DFT results

formula & space group & case & theory & maximum eigenvalue of the atom's 3×3 on-site Hessian block (all other atoms frozen) [eV/Å²] & on-site IFC (intermediate axis, other atoms fixed) [eV/Å²] & self-force constant along the softest principal axis with the rest of the lattice frozen [eV/Å²] \\
\hline
4H-silicon carbide & P63mc & C on the Si site adjacent to a S atom occupying a C lattice site, 4H polytype, charge +1, Cs symmetry, atom: the defect's C, with 3 C as neighbours & r²SCAN & 27.1 & 25.8 & 9.94 \\